Compound	Case	Theory	Remark	Energy required for removal at the least strongly held site found, any ligands being taken from the surface [eV]
initially bare AlN(101̄0) surface at HCl coverage of 9.7 nm⁻²	removal of one surface atom as AlCl3(g), simulation cell with a 0.93 nm² cross-section parallel to the surface	RPBE//r²SCAN+rVV10	not checked against measurements; a rebuilt layer, which a real surface needn't reach; an upper bound	-0.12
Cl-adsorbed In₀.₅Ga₀.₅As(110) (θ = 16.5 Cl/nm², initially adsorbate-free surface)	removal of one surface atom as GaCl3(g), simulation cell with a 1.46 nm² cross-section parallel to the surface	HSE06//r²SCAN+rVV10	not checked against measurements; a rebuilt layer, which a real surface needn't reach; an upper bound; the alloy is an ordered stand-in	0.16
clean W(110) surface after uptake of 14.2 Br atoms/nm²	removal of one surface atom as WBr3(g), simulation cell with a 0.85 nm² cross-section parallel to the surface	rev-vdW-DF2//r²SCAN+rVV10	not checked against measurements; a rebuilt layer, which a real surface needn't reach; an upper bound	1.13
HCl/SiO₂(0001) (α-quartz, 7.0 molecules nm⁻² adsorbed on the clean siloxane-bridged surface)	removal of one surface atom as H2O(g), simulation cell with a 1.44 nm² cross-section parallel to the surface	rev-vdW-DF2//r²SCAN+rVV10	not checked against measurements; a rebuilt layer, which a real surface needn't reach; an upper bound	0.81
initially bare Co(0001), after adsorbing 19.0 Cl per nm²	removal of one surface atom as Co(g), 0.63 nm² cell	r²SCAN+rVV10	not checked against measurements; a lower structure may exist; a rebuilt layer, which a real surface needn't reach; an upper bound; may include the layer's own relaxation	5.55
diamond(111), with one H on each top C atom, after adsorbing 18.3 O per nm²	removal of one surface atom as CO2(g), 0.88 nm² cell	r²SCAN+rVV10	not checked against measurements; an upper bound	2.28
initially bare ZrN(100), after adsorbing 14.3 F per nm²	removal of one surface atom as NF3(g), 0.84 nm² cell	RPBE//r²SCAN+rVV10	not checked against measurements; a rebuilt layer, which a real surface needn't reach; an upper bound; its electronic state is in doubt; the slab may be too thin	10.42
clean Ru(101̄0) surface after uptake of 6.5 Cl atoms/nm²	removal of one surface atom as RuCl4(g), simulation cell with a 0.92 nm² cross-section parallel to the surface	RPBE//r²SCAN+rVV10	not checked against measurements; an upper bound; its electronic state is in doubt; r2SCAN+rVV10's magnetism here may be an artefact	6.25
initially bare α-MoO3(010), after adsorbing 5.4 HF per nm²	removal of one surface atom as H2O(g), 1.29 nm² cell	r²SCAN+rVV10	not checked against measurements; a rebuilt layer, which a real surface needn't reach; an upper bound; the slab may be too thin	0.94
(0001) surface of fluorinated α-Al₂O₃, 15.3 bridging fluorine atoms per nm², with a further 2.9 HF per nm² adsorbed	removal of one surface atom as H2O(g), simulation cell with a 1.37 nm² cross-section parallel to the surface	RPBE//r²SCAN+rVV10	not checked against measurements; a rebuilt layer, which a real surface needn't reach; an upper bound	0.59
clean Ir(100) surface after uptake of 20.4 F atoms/nm²	removal of one surface atom as IrF6(g), simulation cell with a 1.18 nm² cross-section parallel to the surface	rev-vdW-DF2//r²SCAN+rVV10	not checked against measurements; a rebuilt layer, which a real surface needn't reach; an upper bound	0.52
H-covered 4H-SiC(0001) face (H:Si = 1:1 in the top layer) after 3.1 H per nm² are replaced by Cl	removal of one surface atom as SiCl(g), simulation cell with a 0.98 nm² cross-section parallel to the surface	HSE06//r²SCAN+rVV10	not checked against measurements; an upper bound; on the hexagonally stacked one of this polytype's two terraces	9.35
clean Cu(100) surface after uptake of 15.8 S atoms/nm²	removal of one surface atom as Cu(g), simulation cell with a 1.01 nm² cross-section parallel to the surface	r²SCAN+rVV10	not checked against measurements; a rebuilt layer, which a real surface needn't reach; an upper bound	4.32
clean Rh(100) surface after uptake of 13.9 S atoms/nm²	removal of one surface atom as Rh(g), simulation cell with a 1.15 nm² cross-section parallel to the surface	rev-vdW-DF2//r²SCAN+rVV10	not checked against measurements; a rebuilt layer, which a real surface needn't reach; an upper bound; r2SCAN+rVV10's magnetism here may be an artefact	6.53
initially bare Ta(110), after adsorbing 3.3 O per nm²	removal of one surface atom as TaO2(g), 0.92 nm² cell	rev-vdW-DF2//r²SCAN+rVV10	not checked against measurements; an upper bound	9.58
anatase TiO₂(001) after O-to-F exchange of 10.9 O atoms/nm² (2 F per O removed), starting from the clean surface	removal of one surface atom as TiF4(g), simulation cell with a 1.28 nm² cross-section parallel to the surface	rev-vdW-DF2//r²SCAN+rVV10	not checked against measurements; a rebuilt layer, which a real surface needn't reach; an upper bound; the starting surface has a lower form	0.80